LiBeB5As [Cmce]
functional: r2SCAN+rVV10
mass density: 3.23 g/cm3
energy above the convex hull of competing phases: 60 meV/atom
cohesive energy of the solid: 5.23 eV per atom

(202̄1) Rh₅Y surface [P6/mmm]
functional: r2SCAN meta-GGA
surface energy per unit area: 1.9 J/m2